First-principles data

ωB97M-V//r2SCAN+rVV10 gives tricarbonyl(2,3-dimethylbutadiene)ruthenium adsorbed on Si0.5Ge0.5(100)-(2×1), with one H on each dimer atom (coverage 0.82 per nm², intact) (remark: not checked against measurements; one random arrangement of the alloy) an energy of adsorption, negative when adsorption is favorable of -0.70 eV.
PBE0-D3(BJ)//ωB97X-D3(BJ) gives gaseous MoCl(PMe3)2 (name: chlorobis(trimethylphosphine)molybdenum) (remark: not checked against measurements) a first vertical ionization energy of 5.41 eV, an adiabatic ionisation energy of 5.06 eV, a VEA of 0.15 eV, an adiabatic electron affinity Eea of 0.44 eV and a first VDE of the corresponding monoanion of 0.71 eV.
RPBE//rev-vdW-DF2 gives Rh(CH3NC(CH3)NCH2)/Rh(111) (remark: the same calculation in rev-vdW-DF2 missed its lab check) a formation energy relative to Rh(s), CH4(g), NH3(g) and H2(g) of 6.97 eV.
transition-state theory on optB88-vdW//r2SCAN+rVV10 gives the reaction HfCp2Me2 → Hf(C5H5)Me2* + C5H5* (HfCp2Me2 = bis(cyclopentadienyl)dimethylhafnium) on bare copper(111) (lateral cell area 0.88 nm², under 10 Pa of gas) (remark: r2SCAN+rVV10 missed its lab check on sticking probabilities; crowded by its periodic images; with estimated vibrations) a log10(k/s⁻¹) from the adsorbed state at 250 °C of -2.1.
transition-state theory with Eckart tunneling on ωB97M-V//ωB97X-D3(BJ) gives the gas-phase reaction Ru(C2H5)Cp(CO)2 + HOSiH2OSiH2OH → Ru(OSiH2OSiH2OH)Cp(CO)2 + C2H6 (second reactant: a molecular model of a pair of neighbouring silanols; surface modeled: silica) (remark: not checked against measurements; a proton relay through the neighboring OH wasn't searched, and can be far lower; a lower saddle may exist) a log10 k_HPL at 100 °C (k in cm³/molecule/s) of -34.6, a log10 k_HPL at 200 °C (k in cm³/molecule/s) of -30.9, a log10 k_HPL at 300 °C (k in cm³/molecule/s) of -28.4 and a log10 k_HPL at 400 °C (k in cm³/molecule/s) of -26.7.
a collision-limit estimate on CCSD(T)//PBE0-D3(BJ) predicts that the gas-phase reaction B(NEt2)3 → B(NEt2)2 + NEt2 (remark: not checked against measurements) has an upper bound on log10(k∞/s⁻¹) at 200 °C of -27.9, an upper bound on log10(k∞/s⁻¹) at 300 °C of -19.1 and an upper bound on log10(k∞/s⁻¹) at 400 °C of -13.0.
DFT-r2SCAN gives hcp Ru (10-12)[1-210] symmetric tilt grain boundary containing Cl (most stable site, solute coverage of 1 atom per 0.69 nm²) a nearest Ru neighbour distance from the Cl solute of 2.28 angstrom, a q_Bader of the Cl solute of -0.54 e and a V_Voronoi of the Cl solute of 13.2 Å³.
transition-state theory on HSE06-D3(BJ)//r2SCAN+rVV10 gives the reaction C6H12BO3* + H* → C6H13BO3 at a full inhibitor layer of pinacolborane (bound by HBpin + H* → BC6H12O2* + H2; 2.8 per nm²) on OH-terminated amorphous SiO2 (4.1 OH nm⁻²) (surface cell area 1.45 nm²) (remark: r2SCAN+rVV10 missed its lab check on layers' densities and losses; one patch of a glass that a learned potential made; the loss may only thin the layer; the reference surface relaxed to a lower form; the slab has a lower form) a log10 of the site-normalised net rate (s⁻¹) at 150 °C, parallel reactions not considered of -8.4, a log10 of the site-normalised net rate (s⁻¹) at 250 °C, parallel reactions not considered of -4.4, a log10 of the site-normalised net rate (s⁻¹) at 350 °C, parallel reactions not considered of -1.7 and a log10 of the site-normalised net rate (s⁻¹) at 450 °C, parallel reactions not considered of 0.2.
rev-vdW-DF2 predicts that Ti(CH3)Cl3(ads) → TiCl3(ads) + CH3(ads) on γ-TiAl(110) with Al termination (remark: this method missed its lab check) has a barrier height from the adsorbed reactant to the transition state of 0.70 eV and a TS energy vs. gas-phase reactant of -1.66 eV.
r2SCAN-D4//ωB97X-D3(BJ) predicts that gaseous TiCl3I (name: trichloroiodotitanium) (remark: not checked against measurements; probably a little low, as the bonds to iodine come out too short) has a VEA of 2.04 eV and a first VDE of the corresponding monoanion of 2.79 eV.
r2SCAN+rVV10 predicts that the reaction Si-O + H2 → Si-H + H-O of one molecule with one Si-O bond in OSG network (SiCOH) of composition Si27C18O45H54 with 1.5 silicon atoms per CH3 group (attack at the Si of one SiO4 unit, 1.61 Å bond taken as typical, leaving O shared by 2 Si with a bridging angle of 145°) (remark: this method missed its lab check on reaction energies; the glass is a bond-switching model) has an overall reaction energy from the free gas molecule and guest-free glass to the product (negative if downhill) of 1.29 eV.
DFT-PBEsol gives Mg at the Σ9 (114)[1-10] symmetric tilt grain boundary in bcc Mo (1.19 solute atoms per nm²) (remark: the same calculation in r2SCAN missed its lab check) a segregation energy at the most stable site, relative to the most stable site in bulk Mo (negative = bound) of -1.06 eV.
r2SCAN+rVV10 predicts that wurtzite GaN with Yb on 8.33% of the cation sites (stress-free, one quasi-random Ga44Yb4N48 cell, uniform polarization reversal through the layered hexagonal structure) (remark: not checked against measurements) has a polarization reversal barrier of 415.5 meV per formula unit, a reaction energy of polarization switching, E_final − E_initial, without dopant rearrangement of 0.2 meV per formula unit and a Ps along c (ΔP/2) of 128.3 μC/cm².
r2SCAN+rVV10 on rescaled r2SCAN geometries gives N bound to the Pt vacancy in platinum dialuminide in Fm-3m (N coordinated by 4 Al) (remark: not checked against measurements; a lower, broken-up form of the interstitial isn't counted) a vacancy trapping energy of interstitial nitrogen neglecting zero-point energy (positive when trapping is favorable) of 2.74 eV and an Eb(N–vacancy) for interstitial N (positive = bound, incl. r²SCAN ZPE) of 2.75 eV.
r2SCAN+rVV10 gives a single Rh adatom on fluorinated α-Al2O3(0001), with 15.3 bridging F per nm² (before reaction with the surface) (remark: this method missed its lab check) a −E_ads, relative to the free atom (positive for stable adsorption) of 0.19 eV.
DFT-PBEsol predicts that a 3-atom Co cluster on Si(100)-(2×1), with one F on each dimer atom (lowest form found, including any reaction with the surface) (remark: the same calculation in r2SCAN+rVV10 missed its lab check; an atom lies within the surface; it reacts with the surface, and a lower structure may well be missing) has an energy gain per atom on clustering of isolated adatoms (positive if clustering is favourable) of -0.33 eV, a formation energy per atom with respect to bulk metal of 0.88 eV and an energy released per atom on forming the adsorbed cluster from free gas-phase atoms (positive if exothermic) of 4.94 eV.
harmonic transition-state theory on r2SCAN+rVV10//rev-vdW-DF2 predicts that Al/Co-terminated CoAl(110): AlH2(N(CH3)2)* -> AlH2* + N(CH3)2* (remark: the same calculation in rev-vdW-DF2 missed its lab check on barriers; the slab's lower magnetic state isn't used) has a log10 of the forward rate coefficient in s⁻¹ at 200 °C of -0.1, a log10 of the forward rate coefficient in s⁻¹ at 300 °C of 1.8, a log10 of the forward rate coefficient in s⁻¹ at 400 °C of 3.2, a common logarithm of the rate constant of the back reaction in s⁻¹ per site, at 300 °C and unit coverages of 9.4 and a base-10 logarithm of the reactive sticking coefficient at 300 °C of 0.0.
LAK on r2SCAN geometries predicts that an In atom (bonded to 5 O at 2.01 to 2.35 Å) in a-InGaZnO4 at a low density of 5.53 g/cm³ (undefected host, quenched structure no. 2) (remark: such values missed their lab check, which had only other elements; a learned potential made the glass) has a ¹¹⁵In NQCC (C_Q) of -371 MHz.
r2SCAN+rVV10 predicts that the reaction Hf(NMe2)4 → C8H23HfN4* + H* (by C-H scission; Hf(NMe2)4 = tetrakis(dimethylamido)hafnium) at a full inhibitor layer of (dimethylamino)trimethylsilane (bound by SiMe3(NMe2) → SiC5H14N* + ½ H2; 2.0 per nm²) on bare tungsten(110) (surface cell area 1.48 nm²) (remark: an unconfirmed saddle; the inhibitors move aside, over an unknown barrier) has an interatomic distance between the reacting carbon and hydrogen atoms at the transition state of 1.65 angstrom, an interatomic distance between the reacting hydrogen and tungsten atoms at the transition state of 2.26 angstrom and an interatomic distance between the reacting carbon and tungsten atoms at the transition state of 2.54 angstrom.
HISS predicts that one H sitting in an O vacancy of amorphous Ga-Zn oxide having Ga:Zn = 1:5 (electron chemical potential at the CBM, 21 sampled sites that can bind excess electrons) (remark: a learned potential made the glass; not checked against measurements) has a percentage of sites whose stable charge state is +1 of 95 % and a percentage of sites whose stable charge state is -1 of 5 %.
r2SCAN + T-matrix and Boltzmann transport predicts that interstitial chlorine in aluminium nitride (defect charge +1, concentration 1e20 cm⁻³, carrier-phonon scattering not included) (remark: this method missed its lab check on dopants that give free carriers; the defect's scattering is probably a little low) has a lattice thermal conductivity perpendicular to the c axis at 300 K of 141 W/mK and a c-axis lattice thermal conductivity κL at 300 K of 131 W/mK.
DFT-HSE06 gives H on P's site in zinc-blende GaP in F-43m a dNN(H–Ga) at q = +2 of 1.65 angstrom, a H displacement from the ideal lattice site, charge state +2 of 0.66 angstrom, a dNN(H–Ga) at q = 0 of 1.55 angstrom, a H displacement from the ideal lattice site, charge state 0 of 0.96 angstrom, a dNN(H–Ga) at q = -1 of 1.77 angstrom and a H displacement from the ideal lattice site, charge state -1 of 1.13 angstrom.
PBEsol on r2SCAN geometries predicts that the mean line of the regular Ti atoms inside the electrode in a stack of monoclinic HfO2(010) slab contacted on both sides by TiN(001), with a surplus of 3.7 O atoms nm⁻² (remark: one small model of the interface) has a standard deviation of per-atom Ti 2p shifts in the initial-state approximation of 0.02 eV.
DFT-HSE06 gives an interstitial H atom near the interface of a SiO2 layer on Si(110) (0.1 Å into the Si from interface 2, bonded to 2 Si at charge +1, bonded to 1 Si at charge -1, Fermi level at the VBM of Si, against H2 molecules) (remark: one site in one model; its depth differs with its charge; not checked against measurements) a defect formation energy in charge state +1 of 0.53 eV.